According to r2SCAN+rVV10, the reaction AsH2* + H* → AsH* + H2(g) (elimination from an adsorbed fragment; the group's H leaves with the other site's H, and its As atom bonds to that site) at two neighbouring atoms of a step's edge (Si-AsH2 and Si-H) on otherwise hydrogen-terminated Si(001) 2x1 surface with non-rebonded SB-type steps (4.73 nm² supercell) has a H-H distance at the transition state (a bond that the reaction forms) of 0.78 Å, a As-Si distance at the transition state (a bond that the reaction forms) of 4.70 Å, a As-H distance at the transition state (a bond that the reaction breaks) of 2.44 Å, a Si-H distance at the transition state (a bond that the reaction breaks) of 2.33 Å and a lower bound on the transition state's imaginary frequency of 115 cm-1.